Calculated properties

r2SCAN+rVV10 gives WTeF4 [#107] an average volume per atom of 21.1 Å³ per atom.